RPBE//r²SCAN+rVV10 gives the reaction Ru(PhEt)(Et-chd) → Ru(PhEt)* + Et-chd* (Ru(PhEt)(Et-chd) = (1-ethyl-1,4-cyclohexadiene)(ethylbenzene)ruthenium) on bare Co(0001) slab (1.47 nm² cell) (remark: r2SCAN+rVV10 missed its lab check on barriers; from a constrained structure, not a true saddle) an ETS relative to the separated reactants of 0.94 eV. rev-vdW-DF2//r²SCAN+rVV10 gives the reaction Ru(EtCp)2 → Ru(EtCp)* + EtCp* (Ru(EtCp)2 = bis(ethylcyclopentadienyl)ruthenium) on bare Cu(110) (1.08 nm² cell) (remark: r2SCAN+rVV10 missed its lab check on barriers; the saddle covers only part of the step) an ETS relative to the separated reactants of 0.21 eV. r²SCAN+rVV10 gives (dimethylamino)dimethyl(3,3,3-trifluoropropyl)silane adsorbed on non-crystalline HfO₂ with 6.7 surface OH groups per square nanometer (1.19 nm² cell) (remark: one patch of a glass that a learned potential made) a Δμ per cell on adsorption (positive for positive end outward) of 0.25 e Å, a zero-point energy correction to the adsorption energy of 0.09 eV and a harmonic adsorption entropy at 250 °C and 1 bar of -233 J/(mol K). transition-state theory on optB88-vdW//r²SCAN+rVV10 gives the reaction O-H* + Zr(NMe2)4 → O-Zr(NMe2)3* + HNMe2 (Zr(NMe2)4 = tetrakis(dimethylamido)zirconium) on model ruthenium native oxide, disordered RuO₂ on Ru(0001), OH density 3.8 per nm² (1.57 nm² cell, gas at 10 Pa) (remark: r2SCAN+rVV10 missed its lab check on sticking probabilities; its electronic state is in doubt; one patch of a glass that a learned potential made) a log10(k_rev/s⁻¹) at 250 °C of 10.3 and a lg of the reactive collision probability at the surface at 250 °C of 0.0. transition-state theory on HSE06-D3(BJ)//r²SCAN+rVV10 gives bis(ethylcyclopentadienyl)ruthenium adsorbed on a full inhibitor layer of octylphosphonic acid (bound by OctPO3H2 + OH* → PC8H18O3* + H2O; 4.1 per nm²) on non-crystalline SiO₂ with 4.1 surface OH groups per square nanometer (1.45 nm² cell, gas at 10 Pa) (remark: not checked against measurements; one patch of a glass that a learned potential made; the slab has a lower form; with estimated vibrations) a log10(equilibrium coverage) of the molecularly adsorbed species at 250 °C, as a fraction of sites and with reactions neglected of -9.0. optB88-vdW//r²SCAN+rVV10 predicts that the reaction [C4H9S]* + Ru(tmm)(CO)3 → [C4H9S]Ru(tmm)(CO)2* + CO (Ru(tmm)(CO)3 = tricarbonyl(trimethylenemethane)ruthenium) at a full inhibitor layer of butanethiol (bound by BuSH → C4H9S* + H*; 2.5 per nm²) on clean TiC(100) surface (1.21 nm² cell) (remark: not checked against measurements) has a reaction energy from the separated reactants to the adsorbed products of -0.70 eV and a reaction energy to the fully separated products, referenced to the separated reactants of 0.10 eV. r²SCAN+rVV10 gives the reaction Ru(tmm)(CO)3 → C7H5O3Ru* + H* (by C-H scission; Ru(tmm)(CO)3 = tricarbonyl(trimethylenemethane)ruthenium) at a full inhibitor layer of pyridine (bound by pyridine → C5H4N* + ½ H2; 4.2 per nm²), less one molecule per cell, on bare Pt(111) slab (1.67 nm² cell) (remark: the inhibitors move aside, over an unknown barrier) an atoms-in-molecules (AIM) charge of the reacting C atom at the transition state of -0.19 e and an atoms-in-molecules (AIM) charge of the reacting H atom at the transition state of 0.04 e. r²SCAN+rVV10 gives WF6 adsorbed on a full inhibitor layer of acetic acid (bound by AcOH → C2H3O2* + ½ H2; 7.4 per nm²) on bare W(110) slab (1.48 nm² cell) (remark: not checked against measurements; the adsorbed precursor is ionized, so this holds only at about one per cell) a molecular adsorption energy (negative if bound) of -0.99 eV. optB88-vdW//r²SCAN+rVV10 predicts that the reaction RuO4 → RuO3* + O* on bare Ru(101̄0) slab (0.92 nm² cell) (remark: r2SCAN+rVV10 missed its lab check on barriers; a bond of the adsorbed molecule is much longer than in the gas; a higher saddle may lie on the way; its electronic state is in doubt; other bonds change too; r2SCAN+rVV10's magnetism here may be an artefact) has an Ea from the adsorbed state of 0.54 eV. transition-state theory on r²SCAN+rVV10 gives MoO2Cl2 adsorbed on bare β-Mo2N(001) (1.44 nm² cell) (remark: not checked against measurements; r2SCAN+rVV10's magnetism here may be an artefact; the slab has a lower form) an Arrhenius Ea for molecular desorption at 250 °C of 5.69 eV, a log10 of the frequency factor for molecular desorption in s⁻¹ at 250 °C of 19.3, a log10[k_des,mol (s⁻¹)] at 150 °C of -48.5, a log10[k_des,mol (s⁻¹)] at 250 °C of -35.5, a log10[k_des,mol (s⁻¹)] at 350 °C of -26.8 and a log10[k_des,mol (s⁻¹)] at 450 °C of -20.4. r²SCAN+rVV10 predicts that the reaction Ru(dmbd)(CO)2* + H2 → Ru(dmbd)(CO)2(H2) (which leaves the surface) on amorphous MoO3 with 4.1 OH per nm² (a model of molybdenum's native oxide), carrying the product of Ru(dmbd)(CO)3 → Ru(dmbd)(CO)2* + CO (1.46 nm² cell) (remark: not checked against measurements; one patch of a glass that a learned potential made; the precursor's own reaction is doubtful) has a reaction energy to the fully separated products, referenced to the separated reactants of 1.28 eV. transition-state theory on rev-vdW-DF2//r²SCAN+rVV10 predicts that the reaction Ru(EtCp)2 → Ru(EtCp)* + EtCp* (Ru(EtCp)2 = bis(ethylcyclopentadienyl)ruthenium) at a full inhibitor layer of butanethiol (bound by BuSH → C4H9S* + H*; 4.4 per nm²), less one molecule per cell, on clean NiSi(010) (Pnma setting, b the shortest axis) (1.13 nm² cell, gas at 10 Pa) (remark: not checked against measurements; from a constrained structure, not a true saddle; the final products' energy is unknown; the reference layer relaxed to a lower form; the slab has a lower form; with estimated vibrations) has a lg(r_net / s⁻¹) per site, competing pathways excluded, T = 150 °C of -47.4, a lg(r_net / s⁻¹) per site, competing pathways excluded, T = 250 °C of -38.6 and a lg(r_net / s⁻¹) per site, competing pathways excluded, T = 350 °C of -32.6. r²SCAN+rVV10 predicts that H2 adsorbed on hydroxylated monoclinic ZrO2(-111), with 4.5 bridging OH per nm², carrying the product of O-H* + MoOF4 → O-MoOF3* + HF (1.33 nm² cell) (remark: includes a rearrangement of the surface) has a closest approach of the molecule's H to any surface Zr atom of 2.50 Å and a sum of the Bader net atomic charges over the adsorbed molecule of 0.01 e. rev-vdW-DF2//r²SCAN+rVV10 gives the reaction O-H* + Mo(MeCp)(CO)2(NO) → O-Mo(CO)2(NO)* + MeCpH (Mo(MeCp)(CO)2(NO) = dicarbonyl(methylcyclopentadienyl)(nitrosyl)molybdenum) on non-crystalline Ta₂O₅ with 4.7 surface OH groups per square nanometer (1.27 nm² cell) (remark: r2SCAN+rVV10 missed its lab check on barriers; one patch of a glass that a learned potential made; the slab has a lower form) an Ea from the adsorbed state of 1.23 eV and an ETS relative to the separated reactants of 0.13 eV. ωB97M-V//r²SCAN+rVV10 gives the reaction [C6H6N]* + HfCl4 → Cl* + [C6H6N]HfCl3 at a full inhibitor layer of aniline (bound by aniline → C6H6N* + H*; 2.7 per nm²) on bare a-Al₂O₃ (1.11 nm² cell) (remark: not checked against measurements; one patch of a glass that a learned potential made) a reaction energy to the fully separated products, referenced to the separated reactants of 0.37 eV. r²SCAN+rVV10 predicts that Mo(CO)6 adsorbed on a full inhibitor layer of CF3COOH (bound by CF3COOH → C2O2F3* + ½ H2; 5.6 per nm²) on clean TiN(100) surface (1.78 nm² cell) (remark: not checked against measurements) has a molecular adsorption energy (negative if bound) of -0.35 eV.